First-principles data

compound, symmetry, functional, theoretical band gap [eV]
In2Ga3AlAs6, C222, HSE, 1.12